Within LDA, a neutral O vacancy (site 3 of 3) in KLaTi2O6 (space group P4/mmm) (40-atom cell, from the pure elements) is found to have a formation energy of 6.22 eV.
A lead dopant on a germanium site (Pb_Ge) in ordered NiGe0.25Si0.75 (space group R3, no. 146) (1 out of 4) was studied in GGA-PBEsol, where its lattice parameter along the a axis equals 6.401 Å, its lattice constant c equals 8.046 Å, its mean dopant-site bond length (CN = 7) equals 2.621 Å and its change in average atomic volume equals 3.181 %.
Within MACE-MPA-0 (machine-learned potential), a (0001) slab of MgNi4S6 (space group R-3, no. 148) (film thickness 5.3 Å) is found to have a surface energy σ of 0.98 J m⁻².
Within r²SCAN, NbRh (space group P4/mmm, no. 123) is found to have a density of states N(E) averaged over approximately EF ± 0.2 eV of 0.787 states/eV per atom and a mean Fermi velocity ⟨vF⟩ of 6.302 10⁵ m/s.